tetragonal IrRuBaGe₂ [I4̄m2], neutral Ru vacancy defect, 25-atom simulation cell by r²SCAN+SOC -> N(E) within ~0.4 eV of E_F 0.420 states/eV per atom
tetragonal Sc₄SiSe₃ [I4/mmm] by DFT-r2SCAN -> volume per atom 20.4 A^3/atom
monoclinic NiZr₂S₄ [Cm], (010) slab, 9.1 Å thin film by DFT (LDA) (remark: doubtful: it includes the strain energy of another functional's geometry) -> surface energy per unit area 1.22 J/m^2
orthorhombic Pd₃Sr₂ [Cmce] by r²SCAN+D3(BJ)-ATM -> N(E) within ~0.2 eV of E_F 0.231 states/eV per atom
orthorhombic TiZr₂Pb₃O₉ [Amm2], neutral Pb vacancy defect (site 2 of 2), 30-atom cell, chemical potentials of the pure elements by DFT-PBEsol -> energy of formation 4.46 eV
monoclinic BaSb₂P [C2/m] by DFT-r2SCAN -> a 12.40 Å, b lattice parameter 8.613 Å, c lattice constant 5.350 Å
YNi2CuGa4 [R-3m], (11-20) surface, 4.1 Å film by HSEsol (remark: doubtful: it includes the strain energy of another functional's geometry) -> surface energy per unit area 1.44 J/m^2
Al₄CoY₂Ge₂, thin (001)-oriented layer, approximately 10 Å thick, indexed in the ordered unit cell, with La on the outermost Y sites by DFT-PBEsol -> calculated energy band gap 0.00 eV
Bi₂GaIn₆, thin (001)-oriented layer, approximately 8 Å thick, indexed in the ordered unit cell, with Sn on the outermost In sites by DFT-PBEsol -> average nearest-neighbor distance ⟨d_NN⟩ 2.991 Å, thickness d from the bottommost to the topmost atom 5.021 Å, minimum distance d_min from a substitution site to any atom in the rest of the slab 2.933 Å
HfMoO4 [I41/amd], Bi substituting for Mo, 1 in 4 by DFT-PBEsol -> energy of substitution 1.61 eV
hexagonal GaAuTi₄C₂ [P6̄m2], (112̄0) slab, 7.6 Å thin film by DFT-HSE06 (remark: doubtful: it includes the strain energy of another functional's geometry) -> surface energy per unit area 2.37 J/m^2
trigonal FeRbO₆I [P312], (112̄0) slab, 5.0 Å thin film by DFT-HSE06 -> E_vac − E_CBM 4.87 eV